At the rev-vdW-DF2 level, the reaction CH2NH* → CH2* + NH* on Al/Cu-terminated θ-CuAl2(101) (remark: this method missed its lab check) shows a transition-state energy relative to the adsorbed reactant of 1.33 eV and a transition-state energy relative to the gas-phase reactant of -0.34 eV.
According to PBE0-D3(BJ)//ωB97X-D3(BJ), the gas-phase dissociation ScPhCl2 → ScCl2 + Ph (remark: not checked against measurements) has a BDE at 0 K of 3.45 eV.
At the LAK on r2SCAN geometries level, crystalline BP (F-43m) containing 6.25 Te_P impurities per hundred P sites (2.7×10²¹ cm⁻³) (periodic charge-neutral doping, pristine r2SCAN lattice constants, SOC not included) (remark: not checked against measurements) shows an ε_F − ε_c for rigid undoped-host bands at matched electron concentration of 0.460 eV and a rigid-band DOS at E_F of the host at the same n-type carrier concentration of 9.4e+21 per eV per cm³.
At the DD-PBE0 on HSE06 geometries level, C on O's site next to Ta on Zr's site in monoclinic ZrO2 in P21/c (charge 0, spin 1/2, on the O site with 4 Zr at a mean 2.21 Å, about C1 symmetry, nucleus: O with 4 Zr at 2.15 to 2.27 Å, 2.76 Å from the atom with the most spin) (remark: this charge is never the stable one) shows an isotropic ¹⁷O hyperfine constant A_iso of -4.55 MHz, an anisotropic part b of the ¹⁷O hyperfine interaction (A∥ = a_iso + 2b) of -3.32 MHz, an e²qQ/h for ¹⁷O of -0.73 MHz and an atomic spin population (Voronoi partitioning) of 0.020 electrons.
At the HSE06 ΔSCF level, an Al atom (bonded to 4 O at 1.74 to 1.89 Å; 2.6 Å from the defect's centre; 2.2 Å into the amorphous Al2O3 from the interface) at interstitial O (charge 0; 1.4 Å into the amorphous Al2O3 from the interface) in a stack of amorphous InGaZn₄O₇ with an amorphous Al₂O₃ overlayer (remark: atoms' shifts narrowly missed their lab check; one small model of the interface; includes a wider rearrangement of the stack; atoms move off their sites; the frozen core made Al's shifts 12% off in test molecules) shows an Al 2p chemical shift from the average binding energy in the bulk-like region of the amorphous Al₂O₃ in the absence of the defect of 0.90 eV.
At the HSE06 (relaxed in HSE06) level, interstitial H in amorphous Ga-Sn oxide (Ga:Sn = 1:1) (11 sampled sites that can trap electrons, Fermi level at the conduction band minimum) (remark: a learned potential made the glass; not checked against measurements) shows a fraction of sites with stable charge state +1 of 91 % and a fraction of sites with stable charge state -1 of 9 %.
According to r2SCAN+rVV10, initially bare 4H-SiC(11-20), after adsorbing 3.7 Br per nm² (1.07 nm² cell) (remark: from a provisional projection) has a pre-modification mean ICOHP of the back bonds to C that survive, at surface Si that becomes bonded to 1 added Br of -8.46 eV and a ⟨ICOHP⟩ of intact Si–C backbonds, after modification, surface Si with 1 added Br of -7.46 eV.
According to HSE06 on r2SCAN geometries, a Ga atom (bonded to 4 O; 2.88 Å from the defect) at interstitial H (charge -1; as H on metal; nearest metals Ga at 1.6 Å, Ga at 1.6 Å, Ga at 2.9 Å, Ga at 3.0 Å and Ga at 3.3 Å) in amorphous GaZnO_x (Ga/Zn = 5/1) (remark: such values missed their lab check; a learned potential made the glass; usually not the lowest form at this charge; the sign means little, as η is near 1) has a C_Q(⁷¹Ga) of 14.9 MHz.
At the HSE06 level, Al on Ge's site next to S on Ge's site in diamond-cubic Ge in Fd-3m (net spin 1 μB at charge 0 and 0 μB at charge -1) (remark: it has rearranged away from the named sites) shows an offset ΔQ of the potential energy curve minima for charge states 0 and -1 of 6.73 amu^½ Å and a max. atomic displacement, 0/-1 of 0.82 Å.
At the HSE06 on r2SCAN geometries level, an O atom (neighbours In at 2.04 Å (which has 4 O), In at 2.11 Å (4 O), In at 2.24 Å (6 O); 3.38 Å from the defect) at an O vacancy holding one H (charge 0; as H on metal; the missing O was bonded to 1 In and 2 Ga; nearest metals Ga at 1.8 Å, In at 2.2 Å, Ga at 2.3 Å, Ga at 3.3 Å and Ga at 3.7 Å) in amorphous InGaO_x (In/Ga = 1/2) (remark: a learned potential made the glass; this form is never the stable one in HSE06) shows a l = 0 component of the spin population in the atom's PAW augmentation sphere of 0.009 electrons and a p-orbital spin population in the atom's PAW sphere of 0.091 electrons.
According to r2SCAN ΔSCF on r2SCAN+rVV10 geometries, a surface N atom (bonded to 2 Si, and to Si of the adsorbate; 0.3 Å below the adsorbate-free surface's top heavy atom) beside reacted SiH3(NMe2) (split into C2H8NSi (on N and Si) and H (on Si)) on pristine β-Si₃N₄(0001) (adsorption density 0.67 nm⁻²) (remark: its lab check passed, but had no case like this; the surface is metastable, as it has a lower form; other products may be lower) has a N 1s BE (vs. E_vac of the adsorbate-free surface, one-point calibration to experiment) of 403.45 eV, a nitrogen 1s core-electron binding energy shift (ΔCEBE) from the same level in the substrate of 0.81 eV, a N 1s core-level shift excluding final-state screening, relative to the same line of the substrate of 0.64 eV and a core-hole screening contribution to the N 1s BE shift relative to the substrate signal of 0.17 eV.
At the DD-PBE0 on HSE06 geometries level, Mg on Hf's site next to Mg on Hf's site in HfO2 in Pca21 (charge -1, spin 1/2, about C1 symmetry, nucleus: Hf with 7 O at 2.04 to 2.30 Å, 2.3 Å from the atom with the most spin) (remark: this charge is never the stable one; the electron may be partly the host's own; the isotropic part lacks core polarization) shows a ¹⁷⁷Hf Fermi contact hyperfine interaction of -6.34 MHz and a ¹⁷⁷Hf anisotropic hyperfine parameter b (A∥ = a + 2b) of -0.42 MHz.